Computed values

the oxidative addition (OA) saddle point of the gas-phase reaction PtCl2(CO)2 + HCl → PtHCl3(CO)2 (singlet reaction channel) was studied in ωB97X-D3(BJ), where its abs(ν_imag) equals 883 cm^-1 and its total Hirshfeld charge of the reactant 1 fragment equals 0.11 e.

the transition state of the gas-phase ligand exchange NbI5 + SiH2Cl2 → NbClI4 + SiH2ClI (singlet path) was studied in ωB97X-D3(BJ), where its abs(ν_imag) equals 130 cm^-1 and its total Hirshfeld charge of the reactant 1 fragment equals 0.11 e.

the transition state of the gas-phase ligand exchange Pt(MeCp)(CH3)3 + AlH(CH3)2 → PtH(MeCp)(CH3)2 + Al(CH3)3 (singlet path, step 2 of 2) was studied in ωB97X-D3(BJ), where its abs(ν_imag) equals 155 cm^-1, its additional inter-reactant Pt–Al bond distance equals 2.64 Å, its Mayer bond order of the additional Pt–Al bond between the two reactants equals 0.27 and its total Hirshfeld charge of the reactant 1 fragment equals 0.06 e.

Within ωB97X-D3(BJ), the transition state of the gas-phase oxidative addition Ni(CO)3 + Si2H6 → Ni(SiH3)2(CO)3 (singlet path) is found to have an abs(ν_imag) of 196 cm^-1 and a total Hirshfeld charge of the reactant 1 fragment of 0.00 e.

Within ωB97X-D3(BJ), the saddle point for the gas-phase AlH(CH3)2 + SiH2Cl2 → AlH(SiHCl2)(CH3) + CH4 silylation reaction (singlet reaction channel) is found to have an abs(ν_imag) of 1353 cm^-1, an additional inter-reactant Al–H bond distance of 1.66 Å, a Mayer bond order of the additional Al–H bond between the two reactants of 0.28 and a total Hirshfeld charge of the reactant 1 fragment of 0.06 e.

the transition state of the gas-phase ligand exchange Si(CH3)3(N(CH3)2) + Si2H6 → SiH(CH3)3 + CH3N(CH3)SiH2SiH3 (singlet reaction channel) was studied in ωB97X-D3(BJ), where its abs(ν_imag) equals 168 cm^-1, its length of the additional Si–Si bond between the two reactants equals 2.90 Å, its MBO of the additional inter-reactant Si–Si bond equals 0.13 and its total Hirshfeld charge of the reactant 1 fragment equals 0.10 e.

the transition state of the gas-phase ligand exchange AlF3 + Zn(C2H5)2 → Al(C2H5)F2 + Zn(C2H5)F (singlet path) was studied in ωB97X-D3(BJ), where its abs(ν_imag) equals 69 cm^-1, its additional inter-reactant F–Zn bond distance equals 2.19 Å, its Mayer bond order of the additional F–Zn bond between the two reactants equals 0.23 and its total Hirshfeld charge of the reactant 1 fragment equals -0.28 e.

Within ωB97X-D3(BJ), the transition state for the gas-phase ligand-exchange reaction TiI4 + SiH2Cl2 → TiClI3 + SiH2ClI (singlet reaction channel) is found to have an abs(ν_imag) of 125 cm^-1 and a total Hirshfeld charge of the reactant 1 fragment of 0.05 e.